First-principles data

r2SCAN predicts that a defect pair of a Sc-for-Ga substitution and a Li-for-Ga substitution (ScGa–LiGa) in wurtzite GaN [P63mc] (charge -2, Cs symmetry, local vibrational mode: the 9th highest of 9, in a phonon gap) (remark: its lab check passed, but had no case like this) has an isotope shift of the harmonic wavenumber (⁶Li in place of ⁷Li at the defect's Li) of 9.7 cm-1 and an isotope shift of the harmonic wavenumber (¹⁵N in place of ¹⁴N at an N 2.05 Å from the defect's Li) of -3.6 cm-1.